When BeZnGe2As4 (I-4) is calculated with WC, the ΔE_f is -0.14 eV per atom.
When ZrMoTiSe3Te3 (Cm) is calculated with rev-vdW-DF2, the ΔE_f is -0.73 eV per atom.
We ran DFT-LDA on Hf4Ta3MoNb4 (I4mm) (remark: doubtful: it includes the strain energy of another functional's geometry) and found that its ΔE_f is 0.07 eV per atom.
When Sc3Se2S2 (C2/m) is calculated with GGA-PBEsol, the ΔE_f is -1.90 eV per atom.
When VW (P4/nmm) is calculated with DFT-LDA (remark: doubtful: it includes the strain energy of another functional's geometry), the ΔE_f is -0.05 eV per atom.
We ran PET-MAD-S 1.6 (machine-learned potential) on CsK3Li2Sb2 (Pm) and found that its ΔE_f is -0.60 eV per atom.
We ran MACE-MPA-0 (machine-learned potential) on Ba2Sr2Au2O (I4/mmm) and found that its ΔE_f is -1.09 eV per atom.
When NbW2Mo3 (Cmmm) is calculated with PET-MAD-S 1.6 (machine-learned potential), the ΔE_f is -0.03 eV per atom.
We ran r2SCAN+rVV10 on RuNi4Al5 (P4/mmm) and found that its ΔE_f is -0.68 eV per atom.
We ran GGA-PBEsol on CaF2-type UN2 and found that its ΔE_f is -1.44 eV per atom.
We ran BEEF-vdW on Mo2VSe6 (Cm) (remark: doubtful: it includes the strain energy of another functional's geometry) and found that its ΔE_f is -0.62 eV per atom.
We ran HSE on LaCuAlSi2 (I-4m2) (remark: doubtful: it includes the strain energy of another functional's geometry) and found that its ΔE_f is -0.53 eV per atom.
We ran TM on In4Bi3SbO8 (R-3m) (remark: doubtful: it includes the strain energy of another functional's geometry) and found that its ΔE_f is -1.33 eV per atom.
We ran DFT-LDA on Y3PSb2 (I4/mmm) (remark: doubtful: it includes the strain energy of another functional's geometry) and found that its ΔE_f is -1.34 eV per atom.
We ran GGA-PBEsol on MnAlSi (Pnma) and found that its ΔE_f is -0.44 eV per atom.
We ran GGA-PBEsol on Ba3CaMg (Cmcm) and found that its ΔE_f is 0.03 eV per atom.